Computed values

1. TiCo₆Ga in Fm3̄m: PBEsol volume 11.1 Å³ per atom
2. PdZrF₈ in P4/mmm: r2SCAN+rVV10 (remark: the magnetic order is undecided) largest atomic moment 1.13 μB, magnetisation 0.18 T, size of the spin polarisation at Fermi level 100 %, lead of parallel spins over the best other order 0.0 meV per magnetic atom
3. Ta₃Pt₄C in Cmcm: r²SCAN formation energy -0.71 eV per atom
4. Mn₃Te₂Cl₄ in P2₁/c, (111̄) facet: r2SCAN+rVV10 (remark: may be polar) surface energy 0.32 J/m²
5. YZrSiO₄(PO₄) in I4̄m2: the RPA on the bulk modulus (on r2SCAN's orbitals) bulk modulus by the RPA 198 GPa
6. Au₂IrO₃ in C2/m: r²SCAN formation energy -0.25 eV per atom
7. Na₄(OCN)I₃ in Pnma: HSE06 calculated band gap 4.52 eV
8. Sr₂Y₂S₅ in P2₁/m: r²SCAN formation energy -2.44 eV per atom
9. Mn2VO(PO4)2 in I4cm: r2SCAN+U+rVV10 density 3.21 g/cm³, energy above competing phases 51 meV/atom
10. PtHfTeSe₆ in P2/m: r2SCAN+rVV10 volume 24.9 Å³ per atom
11. Cu2GeSb2S6 in Cm: optB86b-vdW volume 23.8 Å³ per atom
12. Fe₃AlO₆ in Pna2₁: r2SCAN+U magnetic moment 0.50 μB per atom
13. Hf₂FeRh₂Sn₂ in P4̄m2: LDA bulk modulus 173 GPa
14. SnGe in C2/m, (201) facet: r²SCAN work function 4.57 eV
15. VMoC in Pna21: r²SCAN calculated band gap 0.00 eV; vs experimental value: VMoC (hexagonal): band gap 0 eV (a metal, no gap)
16. Cs₈VAs₁₄O₃F in P1, (111) facet: r2SCAN+rVV10 (remark: perhaps lowered by a distortion) surface energy 0.19 J/m²